DFT results

## NaLiAg₄Cl₆ (space group #65)
LDA (VWN) results
remark: doubtful: it includes the strain energy of another functional's geometry
energy of mixing ΔE_mix (reference states: NaAg₂Cl₃ and LiAg₂Cl₃, both in space group I4/mmm): 1.087 meV atom⁻¹